Simulation summary

Compound; Space group; System; Functional; Remark; Result
Ca4Zn2Cd2As3P; Pm; -; PBEsol; -; "hole mass (harmonic mean over directions) 0.592 m_e; energy of mixing from Ca2ZnCdP2 and Ca2ZnCdAs2 in the P2/m structure 4.191 meV/atom"
GaS2SbTe; Cc; (010) surface, film thickness 13.9 Å; r²SCAN; -; electron affinity 4.13 eV
CrF5 (chromium(V) fluoride); Pbcm; Ta_Cr, 1 of 4 replaced; r2SCAN+rVV10; doubtful; substitution energy -6.18 eV
Al4Ni5Sc; P4/mmm; -; r²SCAN; -; density of states within about 0.2 eV of the Fermi level 0.481 states/eV per atom
Sc4InAlN6; P3m1; O substituting for N (site 1 of 6), 1 in 24; HSE06; doubtful: the k-mesh, or the interpolation on it, may be too coarse; calculated widest gap near the Fermi level 1.540 eV
BaCoS2O8; R-3; neutral Ba vacancy, 48-atom cell, from the pure elements; r²SCAN; -; defect formation energy 9.24 eV
In8P5Sb3; Cm; -; HSE06; -; calculated gap between filled and empty levels 0.030 eV
CuGaLaMg; F-43m; Ag_Mg, 1 of 8 replaced; r²SCAN; -; substitution energy 0.40 eV